Calculated properties

[DD-PBE0 on HSE06 geometries] m-hafnium oxide, Ti(Hf)-Vac(O), charge -2, spin 1, on the O site with 4 Hf at a mean 2.20 Å, about C1 symmetry, nucleus: Hf with 7 O at 2.08 to 2.27 Å, 3.39 Å from the atom with the most spin: N↑ − N↓ in the atom's Voronoi cell = 0.006 electrons
[LAK] Ru5Si3 (Pbam), r2SCAN-optimized geometry with lattice parameters c < a < b: average Fermi velocity = 3.10 ×10⁵ m/s
[HSE06 on r2SCAN geometries] a-InGaZnO (In:Ga:Zn = 4:2:3), O atom (bonded to 2 In and 1 Zn; 1.86 Å from the defect) at interstitial H (charge +1; as a hydroxyl; nearest metals Zn at 2.4 Å, Zn at 2.5 Å, Zn at 2.6 Å, In at 2.8 Å and In at 3.6 Å) (remark: such values missed their lab check; a learned potential made the glass; includes a lasting rearrangement of the glass): ¹⁷O quadrupolar coupling constant C_Q = 4.39 MHz
[r2SCAN-D4//ωB97X-D3(BJ)] PH⁺ + F + 2e⁻ channel in electron ionization of gaseous PHF (remark: not checked against measurements): Eth (thermochemical, 0 K) = 15.06 eV
[r2SCAN+rVV10] TiN(100) (clean surface), Cl atom (bonded to Mo, and to Ti of the surface; one of 2 alike) of intact adsorbed MoO2Cl2, surface coverage 0.86 nm⁻²: d(Cl–Mo) = 2.54 Å, Cl(adsorbate)-Ti(surface) bond distance = 2.46 Å, height h above the top non-H atom of the adsorbate-free slab = 2.5 Å
[r²SCAN] Ti substituting for In, with H added, near the a-Al2O3/a-In3GaZn2O8 interface, at a depth of 2.3 Å in amorphous In3GaZn2O8 from interface 1 (remark: one site in one model; not checked against measurements): energy gain on capture of a free H atom (positive if bound), Fermi level at the a-In3GaZn2O8 valence band maximum = 4.43 eV, binding energy Eb referenced to an isolated H atom, positive for a bound state, for the Fermi level at the middle of the amorphous In3GaZn2O8 band gap = 3.83 eV, binding energy of H relative to a free H atom (positive if bound), Fermi level at the CBM of amorphous In3GaZn2O8 = 3.24 eV
[HSE] amorphous InGaZnO4 of low density (5.53 g/cm³), O vacancy (charge +1; the missing O was bonded to 3 In and 1 Ga; nearest metals Ga at 1.8 Å, In at 2.3 Å, In at 2.5 Å, In at 2.7 Å and Ga at 3.3 Å) (remark: not checked against measurements; a learned potential made the glass): excess energy over the mean of the next higher and next lower charge states (positive means never the ground state) = 0.58 eV
[PBE0-D3(BJ)/SMD//B3LYP-D4] aqueous-phase Si–O bond scission in the SiO2 cluster model Si(OH)2F-OSiH3 by HF in the presence of H3PO4, 3 additional explicit water molecules, 1 M preassociated etchant, associative pathway (remark: this method missed its lab check; the change with temperature is unreliable): log₁₀(k_TST/s⁻¹) per bond (80 °C, [preassociated etchant] = 1 M) = 4.4, log₁₀(k_TST/s⁻¹) per bond (160 °C, [preassociated etchant] = 1 M) = 4.0
[binary-encounter-Bethe (BEB) theory on Hartree-Fock orbitals with an ωB97M-V threshold] gaseous CH3CF3, name: 1,1,1-trifluoroethane (remark: not checked against measurements): electron ionization (EI) cross-section peak energy = 110 eV
[GGA-PBEsol] monoclinic (P21/c) Hf0.5Zr0.5O2, clamped to the polar phase's (111) plane at +3% biaxial strain, in its own lowest orientation, one quasi-random Hf16Zr16O64 cell (remark: not checked against measurements): average clamped static dielectric constant = 20.9, strain-clamped static relative permittivity normal to the film, long axis at about 55° and twofold axis at about 55° to the normal, which lies in the obtuse angle = 21.1, one third of the trace of the optical dielectric tensor = 5.27, smallest principal static relative permittivity, strain-clamped = 16.9, middle eigenvalue of the static dielectric tensor at fixed strain = 22.0, maximum principal static dielectric constant, strain-clamped = 23.9
[PBE0-D3(BJ)//ωB97X-D3(BJ)] abstraction reaction IrF6 + CH3 → IrF5 + CH3F in the gas phase (remark: the same calculation in ωB97M-V missed its lab check on transition metals' reaction enthalpies; a ground state's spin is unsure; strong spin-orbit coupling is left out): reaction enthalpy ΔHr (298 K) = -125.6 kJ mol⁻¹
[B2GP-PLYP-D3(BJ)//ωB97X-D3(BJ)] the gas-phase dissociative ionization e⁻ + SiMe(NHMe) → Si(NHMe)⁺ + CH3 + 2 e⁻ (remark: not checked against measurements): Eth (thermochemical, 0 K) = 9.61 eV
[scalar-relativistic MP2] neutral Ne atom interacting with a neutral Y atom in vacuum, pair energy minus the sum of the isolated-atom energies, lowest state found (remark: not checked against measurements): energy relative to the separated atoms at R = 2.6 Å = 0.341 eV, energy relative to the separated atoms at R = 2.8 Å = 0.239 eV, energy relative to the separated atoms at R = 3 Å = 0.169 eV, energy relative to the separated atoms at R = 3.25 Å = 0.110 eV
[r²SCAN] GaN (P63mc) with O on 2.08% of the N sites (9.2×10²⁰ cm⁻³), periodic array of neutral dopants, at the undoped r2SCAN lattice (remark: not checked against measurements): spin-orbit correction to the Fermi energy measured from the conduction band minimum of the undoped host with rigid bands at the same electron density = 0.000 eV
[r2SCAN+rVV10] 3L-WS2 in the AbA/BcB/CaC configuration, stacking written from the bottom layer up, anion sites capitalized, field-effect doping with two symmetric gates, 300 K electronic temperature, no relaxation upon doping (remark: not checked against measurements): carrier density in layer 1 from the bottom normalized to the total of 0.3×10¹³ holes/cm² = 0.16, carrier density in layer 2 from the bottom normalized to the total of 0.3×10¹³ holes/cm² = 0.56, carrier density in layer 3 from the bottom normalized to the total of 0.3×10¹³ holes/cm² = 0.28, fractional carrier population of layer 1 from the bottom at an n-type doping of 0.3×10¹³ cm⁻² = 0.55, fractional carrier population of layer 2 from the bottom at an n-type doping of 0.3×10¹³ cm⁻² = 0.33, fractional carrier population of layer 3 from the bottom at an n-type doping of 0.3×10¹³ cm⁻² = 0.12
[HSE] β-silicon nitride (P6_3/m), C(i) defect, spin-polarized, total moment 2 μB at charge state 0 and 1 μB at charge state -1 (remark: other motions may carry the capture; such barriers missed their lab check, and real ones can be far lower): Marcus barrier for electron capture in charge state 0 = 0.64 eV
[rev-vdW-DF2] Cu(110) with one Cu atom 2.5 Å below the surface replaced by B (remark: this method missed its lab check on pure metals): E_subst for B replacing Cu, with μ(B) = E(BH3, gas) − (3/2)E(H2, gas) and μ(Cu) = E(solid Cu) per atom = 0.62 eV
[HSE06 on r2SCAN geometries] a-Ga2O3, O atom (bonded to 3 Ga; 2.41 Å from the defect) at an O vacancy (charge 0; the missing O was bonded to 4 Ga; nearest metals Ga at 1.4 Å, Ga at 2.0 Å, Ga at 2.1 Å, Ga at 2.2 Å and Ga at 3.4 Å) (remark: such values missed their lab check; a learned potential made the glass): ¹⁷O quadrupolar coupling constant C_Q = 5.86 MHz
[optB88-vdW//rev-vdW-DF2] AlH2(acac)* decomposition to AlH2* and acac* over Al/Sc-terminated Al3Sc(111), acac: acetylacetonate (remark: the same calculation in rev-vdW-DF2 missed its lab check): barrier height from the adsorbed reactant to the transition state = 0.33 eV, apparent activation energy relative to the gas-phase reactant = -1.51 eV
[r2SCAN+rVV10] perovskite SrTiO3 with 2 substitutional Sc_Ti and 1 V_O in 8 formula units, lowest-energy config. found, stress σ = 0, s.g. P1 (remark: not checked against measurements): effective CN of Sc atoms = 5.9, maximum atomic displacement of Sc relative to its ideal position = 0.09 Å, average distance from Ti to its bonded neighbors = 1.927 Å, shortest bond distance involving titanium = 1.839 Å, effective CN of Ti atoms = 5.5, maximum atomic displacement of Ti relative to its ideal position = 0.18 Å
[HSE06 on r2SCAN geometries] a-InGaZnO (In:Ga:Zn = 1:1:2), O atom (bonded to 1 In, 1 Ga and 1 Zn; 3.59 Å from the defect) at interstitial H (charge +1; as a hydroxyl; nearest metals Ga at 2.4 Å, Ga at 2.6 Å, In at 2.8 Å, Zn at 3.1 Å and In at 3.3 Å) (remark: such values missed their lab check; a learned potential made the glass): ¹⁷O quadrupolar coupling constant C_Q = 5.69 MHz
[r2SCAN-D4//ωB97X-D3(BJ)] dissociative electron attachment to gas-phase CH3CHF yielding H⁻ and C2H3F, parent molecule: 1-fluoroethyl radical (remark: not checked against measurements): Eth (thermochemical, 0 K) = 1.05 eV
[HSE06-D3(BJ)//r2SCAN+rVV10] OH-covered wurtzite ZnO(0001) with 5.6 bridging OH groups per nm², reaction O-H* + O-GaEt2* → (O)2GaEt* + C2H6 (later ligand exchange; following O-H* + GaEt3 → O-GaEt2* + C2H6; the grafted Ga is bonded to one O and one OH of the surface), 1.08 nm² simulation cell (remark: r2SCAN+rVV10 missed its lab check on barriers; may be largely strain; the polar slab has an unscreened field): ΔE‡ = 1.37 eV, reverse reaction barrier relative to the adsorbed product state = 0.82 eV
[HSE06 on r2SCAN geometries] amorphous In-Ga-Zn oxide (In:Ga:Zn = 2:1:1), O atom (bonded to 4 In at 2.11 to 2.32 Å), defect-free, quenched sample 4 (remark: such values missed their lab check; a learned potential made the glass): ¹⁷O quadrupolar coupling constant C_Q = 4.08 MHz